Compound	Space group	System	Theory	Ionization energy [eV]
Cu2Nb8O21	C2/m	(110) surface, ending in O over O and CuNb, from the bulk band edges	r²SCAN	5.59
sodalite-type Mg4P6N12S (100)	-	terminated by half a layer of P over 2 Mg, from the bulk band edges	HSE06	6.95
Hf2Pd2InBi (001)	No. 122	terminated by Hf2InBi over 2 Pd, from the bulk band edges	HSE06	4.26
Ga2AlAsSe3 (001)	No. 8	terminated by half a layer of Ga over Se, from the bulk band edges	HSE06	5.57
CaLa4Si3O13 (10-10)	No. 173	terminated by O over O and SiO, from the bulk band edges	r²SCAN	7.03
Al2SnS4 (010)	No. 66	terminated by half a layer of Sn over S, from the bulk band edges	HSE06	5.75
SrRuTaO6 (0001)	No. 149	terminated by half a layer of Sr over 3 O, from the bulk band edges	r²SCAN	4.17
thallium(I) orthophosphate (13-40)	No. 173	terminated by half a layer of Tl2O2 over 2 Tl, PO, 2 O, half a layer of Tl2O2 and 2 Tl, from the bulk band edges	r²SCAN	5.23